Computed values

Calculations on V4MnMo3 (P4/mmm) (P4/mmm order with 33% unlike pairs) with r²SCAN-L (remark: doubtful: it includes the strain energy of another functional's geometry) yield an energy relative to the Im-3m ordering of -3.839 meV per atom.